DFT results

1. tetragonal MoWIrCo [P4/mmm], superlattice period 1 + 1: PET-OMat-S (machine-learned potential) volume per atom 14.1 Å³/atom
2. hexagonal Li₂TaNbO₄ [P6̄m2], superlattice period 1 + 1: r2SCAN meta-GGA volume per atom 9.5 Å³/atom